[rev-vdW-DF2] bare hexagonal La2O3(0001), ordered monolayer of the alcohol C10H5F17O (R-OH → RO* + H*, R = 1H,1H,2H,2H-perfluorodecyl, H* on a surface anion), 2.99 molecules per nm², 2 per cell (remark: this kind of calculation missed its lab check; such tilts were far too large; includes a rearrangement of the surface): average tilt of the tails away from the perpendicular to the surface = 41.5 degrees
[rev-vdW-DF2] clean (-111) surface of monoclinic ZrO2, ordered monolayer of the sulfonic acid C4H10O3S (R-SO3H → RSO3* + H*, R = butyl, H* on a surface anion), 4.51 molecules per nm², 2 per cell (remark: this kind of calculation missed its lab check; such tilts were far too large): average tilt of the tails away from the perpendicular to the surface = 19 degrees